DFT results

HISS predicts that Cl on O's site in amorphous In-Ga oxide (In:Ga = 1:2) (at an O site originally bonded to Ga at 1.88 Å, Ga at 1.94 Å, Ga at 2.03 Å, Ga at 2.07 Å) (remark: a learned potential made the glass; not checked against measurements; one site in one model; includes a lasting rearrangement of the glass) has an energy change on filling the oxygen vacancy from ½Cl$_{2}$ (charge 0 before and +1 after, Fermi level at the conduction band edge, negative if favourable) of -0.03 eV and an energy change on filling the oxygen vacancy from ½Cl$_{2}$ (charge +2 before and +1 after, Fermi level at the conduction band edge, negative if favourable) of -0.85 eV.

DFT-r2SCAN predicts that LiTaO3 (R3c) (LiNbO3-type structure, in uniaxial strain normal to (0001), lateral lattice held) (remark: past the first instability in r2SCAN) has a dilatation at 18.8% applied strain in tension of 18.8 %, a dilatation at 19.1% applied strain in tension of 19.1 %, a dilatation at 19.5% applied strain in tension of 19.5 % and a dilatation at 21% applied strain in tension of 21.0 %.

ωB97X-D3(BJ) gives the gas-phase insertion reaction of SiF$_{2}$ with ZrCl$_{4}$ giving Zr(SiClF$_{2}$)Cl$_{3}$ (remark: the bond is only partly broken in the product) a Hirshfeld charge on Zr in the product of 0.51 e and a Hirshfeld charge on Si in the product of 0.37 e.

DFT-HSE06 predicts that Fe on Al's site in α-Al2O3 (R-3c) (charge +2, spin 3/2, about C3 symmetry, nucleus: Al with 6 O at 1.85 to 1.95 Å, 3.3 Å from the atom with the most spin, mean of 3 alike) (remark: the isotropic part lacks core polarization) has a ²⁷Al principal hyperfine constant A$_{ii}$ (smallest in magnitude) of -0.01 MHz, a ²⁷Al principal hyperfine constant A$_{ii}$ (middle in magnitude) of -0.19 MHz and a principal ²⁷Al hyperfine coupling of largest magnitude of 2.05 MHz.

DFT-r2SCAN gives scandium-doped wurtzite AlN (41.7% of cation sites) with dopants filling consecutive basal planes in turn (σ = 0, Al$_{28}$Sc$_{20}$N$_{48}$ supercell) a static dielectric constant perpendicular to c at fixed strain of 10.10 and a static dielectric constant along c at fixed strain of 11.45.

LAK on r2SCAN geometries gives an In atom (bonded to 5 O; 3.44 Å from the defect) at an O vacancy (charge 0; the missing O was bonded to 1 In, 1 Ga and 1 Zn; nearest metals In at 1.4 Å, Zn at 1.9 Å, Zn at 2.7 Å, Ga at 3.1 Å and In at 3.4 Å) in non-crystalline In–Ga–Zn oxide with [In]:[Ga]:[Zn] = 4:2:3 (remark: such values missed their lab check, which had only other elements; a learned potential made the glass) a ¹¹⁵In NQCC (C_Q) of 211 MHz.

DFT-HSE06 predicts that Ir replacing Ga (Ir$_{Ga}$) in monoclinic InGaZnO$_{4}$ (IGZO) (P2/m) (Ga and Zn ordered in rows, charge +1, spin 1/2, about Cs symmetry, nucleus: Ga with 5 O at 1.89 to 2.23 Å, 3.16 Å from the atom with the most spin) (remark: the isotropic part lacks core polarization) has a smallest-magnitude principal value of the ⁶⁹Ga hyperfine tensor of -10.1 MHz, an intermediate-magnitude principal value of the ⁶⁹Ga hyperfine tensor of -11.0 MHz and a largest-magnitude principal value of the ⁶⁹Ga hyperfine tensor of -11.1 MHz.

HSE06 on r2SCAN geometries gives cubic GaAs (gallium arsenide) (F$\bar{4}$3m) (relaxed [100] tensile loading at a fixed hydrostatic pressure of 8 GPa, with the pressurized crystal as the stress and strain reference) (remark: not checked against measurements; in r2SCAN an instability sets in before the peak) an ideal tensile strength estimated at the r2SCAN peak strain of 25.7 GPa.

LAK on r2SCAN geometries gives a Zn atom (bonded to 5 O; 3.60 Å from the defect) at an O vacancy holding two H (charge 0; as two H on metals; the missing O was bonded to 1 In, 1 Ga and 2 Zn; nearest metals Ga at 1.8 Å, Zn at 1.8 Å, Zn at 2.5 Å, In at 2.9 Å and Zn at 3.5 Å) in non-crystalline In–Ga–Zn oxide with [In]:[Ga]:[Zn] = 1:3:6 (remark: such values missed their lab check; a learned potential made the glass; includes a lasting rearrangement of the glass) a ⁶⁷Zn quadrupole coupling C_Q (eQV_zz/h) of 5.6 MHz.

CCSD(T)//ωB97X-D3(BJ) predicts that gas-phase MoO$_{2}$⁺ production via e⁻ + MoO$_{2}$(OH) → MoO$_{2}$⁺ + OH + 2e⁻ (remark: not checked against measurements; some of this molecule's thresholds have a large triples correction) has a thermochemical threshold E$_{th}$(0 K) of 13.40 eV.

rev-vdW-DF2 gives Mo(C$_{6}$H$_{6}$)(CO)* → Mo(CO)* + C$_{6}$H$_{6}$* on Mo(110) precovered with 8.0 O atoms/nm² (cell cross-section 1.12 nm^2) (remark: this method puts whole depositions too far uphill; the layer rearranges into a higher form than its reference, and a lower one may exist) a reaction energy with each species adsorbed separately of 0.54 eV.

DD-r2SCAN gives F replacing C adjacent to P replacing C (F$_{C}$–P$_{C}$) in 4H-silicon carbide (P6$_{3}$mc) (charge-state-specific ground-state geometry) (remark: not checked against measurements) a minimum eigenvalue of the elastic dipole tensor P(q = +1), electron chemical potential at the VBM (positive for a defect that expands the host) of 6.0 eV, a middle principal elastic dipole moment at charge +1, Fermi level at VBM (sign convention: positive expands the crystal) of 26.9 eV and a largest elastic dipole eigenvalue at charge +1, Fermi energy at the valence-band maximum (positive if the lattice expands) of 40.6 eV.

r2SCAN+rVV10 predicts that the ligand transfer O* + CCl4 → O-CCl3* + Cl*, which hands Cl to a top Sn atom (originally bonded to 5 O) on bare rutile SnO2(110) (1.29 nm² cell) (remark: not checked against measurements; other bonds change too; sensitive to the slab's thickness; the saddle covers only part of the step; the saddle may be that of another motion) has a reverse barrier of 3.17 eV.

scalar-relativistic LDA predicts that a free pair of neutral zinc and platinum atoms (lowest electronic state obtained, classical binary collision, repulsive part of the potential only, energy in the centre-of-mass frame) (remark: not checked against measurements) has a cross section for momentum transfer at an energy of 100 eV of 4.47 Å², a cross section for momentum transfer at an energy of 300 eV of 2.90 Å², a cross section for momentum transfer at an energy of 1000 eV of 1.66 Å² and a cross section for momentum transfer at an energy of 3000 eV of 0.936 Å².

DD-r2SCAN predicts that an O vacancy (V$_{O}$) in monoclinic gallium oxide (O site with Ga coordination number 3 and average bond distance 1.87 Å, supercell moment 1 μB for charge +1, 0 μB for charge 0, metastable atomic arrangement for charge +1) (remark: one charge is never the lowest (negative U); the host also self-traps holes; such barriers missed their lab check, and real ones can be far lower) has a classical barrier for hole capture at charge state 0 (configuration-coordinate diagram) of 0.54 eV and a Marcus hole-capture barrier, q = 0 of 0.33 eV.

rev-vdW-DF2 gives CH$_{2}$C(O)O adsorbed on the Ru (0001) facet a d$_{min}$(C–Ru), adsorbate C to surface Ru of 2.19 Å, a d$_{min}$(O–Ru), adsorbate O to surface Ru of 2.05 Å, a r(C–H) within the adsorbate of 1.09 Å, a C–C bond length in the adsorbate of 1.46 Å and a r(C–O) within the adsorbate of 1.31 Å.

PBE0-D3(BJ)//ωB97X-D3(BJ) predicts that the gas-phase dissociation SiH(OEt)2 → SiH(OEt) + OEt (remark: not checked against measurements; a structure keeps a stray imaginary mode) has a dissociation energy at 0 K of 3.27 eV.

ωB97M-V//ωB97X-D3(BJ) gives the gas-phase dissociative electron attachment e⁻ + InMe2(NSi2H6) → InMe2 + NSi2H6⁻ (remark: not checked against measurements) a thermochemical threshold E$_{th}$(0 K) of 0.73 eV.

B3LYP-D4/C-PCM with no outer waters predicts that aqueous [Cd(CH2N5)(H2O)5]⁺ (distorted octahedral, singlet, ligand bound by 1 ring N; ligand, in any protonation state: 5-aminotetrazolate) has a cadmium–ring nitrogen bond length of 2.246 Å, a r$_{min}$(Cd–O$_{water}$) of 2.317 Å and a largest Cd–O$_{w}$ bond distance of 2.419 Å.

HISS gives W_In near the a-Al$_{2}$O$_{3}$/bixbyite In$_{2}$O$_{3}$(001) interface (3.7 Å past interface 1 into the bixbyite In$_{2}$O$_{3}$) (remark: one site in one model; shallow levels aren't counted) a most stable charge state for E$_{F}$ at the bixbyite In$_{2}$O$_{3}$ VBM of 3 e and a net charge of the most stable defect state when E$_{F}$ coincides with E$_{C}$ of bixbyite In$_{2}$O$_{3}$ of 2 e.

r2SCAN-D4//ωB97X-D3(BJ) gives gaseous RuS3 (name: ruthenium trisulfide) (remark: not checked against measurements; the double hybrid and the other functionals disagree) an adiabatic ionization energy (rearranged cation) of 8.55 eV, an adiabatic electron affinity (AEA) of 3.06 eV and a VDE (anion) of 3.00 eV.

r2SCAN-D4//ωB97X-D3(BJ) gives gaseous Al(iPr)2 (name: diisopropylaluminium) (remark: not checked against measurements) an ionization energy without geometry relaxation of 6.69 eV, an E(neutral) − E(anion) with both at the neutral equilibrium geometry of 0.60 eV, an adiabatic electron affinity (AEA) of 0.93 eV and a VDE (anion) of 1.16 eV.

HSE06-D3(BJ)//r2SCAN+rVV10 gives the etch step (*NH)2(*O)SiF + HF(g) → (*NH)(*O)SiF2···*NH2 (HF adding across the Si-N back bond; NH in place of two of the site's O neighbours) on α-cristobalite SiO2(101) with 4.9 single silanols per nm² (1.63 nm² cell) (remark: not checked against measurements) an E$_{ads}$ before reaction (negative = bound) of -0.52 eV, a reaction energy ΔE$_{r}$ from the isolated reactants to the product of -0.29 eV and a ΔE$_{rxn}$ (separated reactants → product, most favourable site found) of -0.44 eV.

r2SCAN+rVV10 predicts that the band of the bend of SiH bonded to C and two Si (the lower in wavenumber of 2 such; one mode per cell) at the reacting site after the step SiH4(g) → SiH3* + H* (at the two atoms of one dimer (bare Si and bare C)) on clean Si(001)-(2×1) surface (supercell cross-section 2.4 nm²) (remark: not checked against measurements; this method's intensities are noisy on Si and Ge, and weak ones by twofold or more; the structure has an imaginary mode, so may not be a minimum; the product may have lower forms) has an integrated IR absorption intensity per cell, polarised along the surface normal of 0.0 km/mol.

RPBE//r2SCAN+rVV10 predicts that the (111) surface of cubic bixbyite In$_{2}$O$_{3}$, initially clean, after substitution of 2 Br for each of 1.7 O atoms per nm² (1.78 nm^2 surface supercell) has a vacuum potential energy step change from the unmodified surface, relative to the deep-slab potential of 0.51 eV.

r2SCAN+rVV10 gives a C atom (bonded to H and C, and to Si and Co of the surface; one of 2 alike) of intact adsorbed C2H2 on clean CoSi$_{2}$(111) surface with Si–Co–Si trilayer termination (areal coverage of 0.91 per square nanometer) a carbon–hydrogen bond length of 1.09 Å, an interatomic distance between bonded C atoms of 1.40 Å, a length of the C-Si bond to the substrate of 1.87 Å, a length of the C-Co bond to the substrate of 2.08 Å and a height along the surface normal, measured from the adsorbate-free slab's topmost heavy atom of 1.3 Å.

DFT-r2SCAN predicts that the 36 In atoms in non-crystalline In–Ga–Zn oxide with [In]:[Ga]:[Zn] = 3:1:2 (defect-free, melt-quenched sample 4) (remark: such values missed their lab check, which had only other elements; a learned potential made the glass) has an absolute indium-115 quadrupolar coupling C_Q averaged over all indium atoms of 220 MHz, a magnitude of the ¹¹⁵In quadrupole coupling constant C_Q averaged over the 16 atoms with 5 O nearest neighbors of 243 MHz and a magnitude of the ¹¹⁵In quadrupole coupling constant C_Q averaged over the 19 atoms with 6 O nearest neighbors of 194 MHz.

r2SCAN+rVV10 on rescaled r2SCAN geometries predicts that interstitial B (B$_{i}$) in orthorhombic TiSi$_{2}$ (titanium disilicide) (Fddd) (in 1 bar B$_{2}$H$_{6}$ + 1 bar H$_{2}$, provided no compound precipitates) (remark: not checked against measurements; beyond the dilute limit, so only a formal value) has a base-10 logarithm of the solid solubility of boron at 100 °C in atoms per matrix atom of -1.1, a base-10 logarithm of the solid solubility of boron at 400 °C in atoms per matrix atom of 1.6 and a base-10 logarithm of the solid solubility of boron at 800 °C in atoms per matrix atom of 3.0.

B2GP-PLYP-D3(BJ)//ωB97X-D3(BJ) predicts that vapor-phase InCl$_{3}$(PH$_{3}$) splitting into neutral InCl$_{3}$ and PH$_{3}$ fragments (remark: not checked against measurements) has a dissociation energy at 0 K of 0.79 eV.

HSE06 on r2SCAN geometries gives an O atom (bonded to 2 In and 1 Ga at 1.89 to 2.19 Å) in amorphous In-Ga-O with In:Ga = 1:1 (defect-free, melt-quenched sample 1) (remark: such values missed their lab check; a learned potential made the glass) a C_Q(¹⁷O) of 5.34 MHz.

harmonic transition-state theory on rev-vdW-DF2 gives the reaction Ta((CH3)3CN)(N(CH3)2)2(NH2)* → Ta((CH3)3CN)(N(CH3)2)2(NH)* + H* on N-terminated ε-TaN(10-11) (remark: this method missed its lab check on barriers) a log10 of the forward rate constant in s⁻¹ at 200 °C of 8.1, a log10 of the forward rate constant in s⁻¹ at 300 °C of 9.4, a log10 of the forward rate constant in s⁻¹ at 400 °C of 10.2 and a log10 of the site-normalized backward rate constant in s⁻¹ at unit coverages, 300 °C of -3.2.

scalar-relativistic r2SCAN predicts that a free pair of neutral beryllium and technetium atoms (sign convention: + for a positive Tc end, state: lowest found) has a dipole at 0.8 Å internuclear separation of 3.33 D, a dipole at 0.9 Å internuclear separation of 3.21 D, a dipole at 1 Å internuclear separation of 3.05 D, a dipole at 1.1 Å internuclear separation of 0.41 D, a dipole at 1.2 Å internuclear separation of 1.35 D and a dipole at 1.3 Å internuclear separation of 1.84 D.